First-principles data

substrate-free Hf₀.₅Zr₀.₅O₂ film with a thickness of 4 cation layers, cut parallel to the (101) plane of the polar Pca21 crystal, polarization along the c axis, alternating Hf/Zr layers, per 37 Å² surface cell: 3 adsorbed H₂O per side, 1 H⁺ moved from the positive to the negative side
functional: r²SCAN+rVV10
remark: not checked against measurements; sensitive to the arrangement of H; the k-mesh can miss a band edge
ionisation energy (polarization's positive face): 6.89 eV
ionisation energy (polarization's negative face): 5.77 eV
electron affinity (polarization's positive face): 2.22 eV
electron affinity (polarization's negative face): 1.10 eV
calculated band gap (counting any surface states): 4.67 eV

substrate-free ZrO₂ film with a thickness of 8 cation layers, cut parallel to the (011) plane of the polar Pca21 crystal, polar axis ∥ c, double-sided H₂O adsorption at 4 per 38 Å² per face
functional: r²SCAN+rVV10
remark: the same calculation in HSE06 missed its lab check; some molecules are loosely bound and turn easily; sensitive to the arrangement of H; the k-mesh can miss a band edge
ionisation energy (from the bulk band edge, polarization's positive face): 5.85 eV
ionisation energy (from the bulk band edge, polarization's negative face): 6.72 eV

freestanding (110)-oriented nonpolar Pbcn HfO₂ thin film with a thickness of 3 cation layers, Miller indices referred to a 4.9 × 5.7 × 5.2 Å cell, clean surface
functional: HSE06 on r²SCAN+rVV10 geometries
remark: this method missed its lab check; the k-mesh can miss a band edge
ionisation energy (from the bulk band edge, mean of both faces): 7.79 eV